Computed values

GGA-PBEsol run on Rb2Hg2TeSe (space group C2/m, No. 12) finished: me* = 0.34 m_e
r²SCAN run on RbCu3SSe (space group P3m1, No. 156) finished: me* = 0.45 m_e
r²SCAN run on PbZn4S2Se3 (space group R3m, No. 160) finished: me* = 0.99 m_e
r²SCAN run on SnSi3O8 (space group P3, No. 143) finished: me* = 0.75 m_e
r2SCAN+D4 run on Ba4TeSe3 (space group R-3m, No. 166) finished: me* = 0.41 m_e
r2SCAN+rVV10 run on AgCuCdGeSe2S2 (space group C2, No. 5) finished: me* = 0.09 m_e
mTASK run on Li2Al2SSe3 (space group C2, No. 5) finished: me* = 0.42 m_e
HSEsol+SOC run on Mg2AsP3 (space group C2, No. 5) finished: me* = 0.19 m_e
LDA run on ZrRhAs (space group F-43m) finished: me* = 0.93 m_e
BLYP run on potassium iridium selenide (KIrSe2) (space group R3m, No. 160) finished: me* = 0.37 m_e
r²SCAN run on ZrAuAl (space group F-43m) finished: me* = 0.40 m_e
GGA-PBEsol run on yttrium silver sulfide (YAgS2) (space group C2, No. 5) finished: me* = 0.45 m_e
r²SCAN run on HgZn3Se3Te (space group Pmm2) finished: me* = 0.08 m_e
LDA run on Au2Ga2Se3S (space group Pm, No. 6) finished: me* = 1.23 m_e
GGA-PBEsol run on BaCa2SiO5 (space group P-42m, No. 111) finished: me* = 0.42 m_e
GGA-PBEsol run on Al2AsSb (space group C222, No. 21) finished: me* = 0.21 m_e
r²SCAN run on SrCO3 (space group Imm2) finished: me* = 0.60 m_e
r²SCAN run on magnesium bismuth oxide (MgBiO3) (space group R-3, No. 148) finished: me* = 0.68 m_e
TASK run on barium aluminum tantalate (space group Fm-3m, No. 225) finished: me* = 0.98 m_e
GGA-PBEsol run on cesium rubidium potassium phosphide (CsRbKP) (space group F-43m, No. 216) finished: me* = 0.16 m_e
r2SCAN+rVV10 run on B5PAsSb3 (space group R3m) finished: me* = 0.31 m_e
r²SCAN run on BaCdOS (space group P6_3mc, No. 186) finished: me* = 0.27 m_e
r²SCAN run on Ca6ZrSe8 (space group Fm-3m) finished: me* = 0.68 m_e
TM run on CaSb2HfO6 (space group R3, No. 146) finished: me* = 0.70 m_e
LDA run on K2Cd2SnTe4 (space group C2/m) finished: me* = 0.26 m_e
HSE run on TiSnS2Te2 (space group C2, No. 5) finished: me* = 1.14 m_e
GGA-PBEsol run on ZnB2O4 (space group C2/c) finished: me* = 0.54 m_e
LDA run on barium strontium carbide (Ba3SrC8) (space group C2, No. 5) finished: me* = 0.51 m_e
TASK run on lithium bismuth titanium oxide (LiBiTi2O6) (space group P4mm, No. 99) (remark: doubtful) finished: me* = 1.13 m_e
GGA-PBEsol run on Li2SrSnTe2Se2 (space group Fmm2, No. 42) finished: me* = 0.37 m_e
LAK run on lithium niobium telluride (LiNbTe2) (space group P6_3/mmc, No. 194) finished: me* = 0.58 m_e
HSE12 run on CuAgHgSiTe4 (space group I-4, No. 82) finished: me* = 0.10 m_e